Computed values

Within r2SCAN meta-GGA, triclinic Ir2F9 (space group P1) (remark: the magnetic order is undecided) is found to have a maximum on-site magnetic moment of 0.63 Bohr magnetons, a saturation magnetization of 0.23 T, an absolute value of the spin polarization at EF of 100 % and a FM stabilisation energy against the most favourable competing order of 1 meV per magnetic atom. tetragonal FeB (space group I41/amd) was studied in r2SCAN meta-GGA, where its ρ equals 6.78 g/cm^3, its E_compound − E_competing phases equals 8 meV atom⁻¹, its atomisation energy per atom equals 5.69 eV/atom and its Fermi-level density of states equals 0.42 per eV per atom. Experiment gives FeB (orthorhombic, Pnma) a density of 6.73 g/cm³ (theoretical density). Within r2SCAN meta-GGA, tetragonal TaIr7 (space group P4/mmm) is found to have a modulus of elasticity in shear of 222 GPa and a Young's modulus of 553 GPa. Within r2SCAN meta-GGA, orthorhombic LiYCo2Ni2 (space group Imm2) is found to have an average volume per atom of 13.9 Å^3/atom. monoclinic LiOH·H2O (space group Pm) was studied in r2SCAN meta-GGA, where its heat of formation equals -1.34 eV/atom. Experimentally, LiOH(H2O) (C2/m) has a formation enthalpy of -188.77 kcal/mol, or -1.3643 eV/atom (single crystal, 298 K). CsC2N3 (space group R3) (no spin) was studied in r2SCAN meta-GGA, where its heat of formation equals -0.21 eV/atom. Within a fit to the RPA's screening (on r²SCAN's bands), hexagonal NaBeP (space group P63/mmc) is found to have a screening wave vector of 1.16 Å⁻¹. Within PBEsol+DMFT at 600 K, ilmenite-type MnVO3 (space group P-1) (double counting: following, kelvin: 600) is found to have a magnetic-ion contribution to the states at the poorer edge of that gap of 84 %. orthorhombic Na3GaP2 (space group Ibam) was studied in r2SCAN meta-GGA, where its heat of formation equals -0.54 eV/atom. Within r²SCAN+rVV10, trigonal ThHf2Te6 (space group P-31m) is found to have a heat of formation of -1.07 eV/atom. rhombohedral PtTe (space group R-3m) was studied in r²SCAN+D4, where its ρ equals 11.63 g/cm^3, its E_compound − E_competing phases equals -6 meV atom⁻¹ and its Fermi-level density of states equals 0.44 per eV per atom. hexagonal HfTe2 (space group P63mc) was studied in HSE06 hybrid DFT, where its calculated Eg (direct) equals 1.07 eV. ZnSO4 (space group I-4) was studied in DFT (PBE), where its calculated Eg (direct) equals 4.97 eV. Within r2SCAN meta-GGA, monoclinic Cs5BiCrO3 (space group P21/m) is found to have a maximum on-site magnetic moment of 1.36 Bohr magnetons, a saturation magnetization of 0.00 T and a FM stabilisation energy against the most favourable competing order of -86 meV per magnetic atom. Within r²SCAN+U, tetragonal Co(VO)2(PO4)2·4H2O (space group I4/m) (remark: the magnetic order is undecided) is found to have a maximum on-site magnetic moment of 2.62 Bohr magnetons, a saturation magnetization of 0.00 T and a FM stabilisation energy against the most favourable competing order of 0.0 meV per magnetic atom. Within r2SCAN meta-GGA, cubic KScO2 (space group Fd-3m) is found to have an average volume per atom of 13.4 Å^3/atom.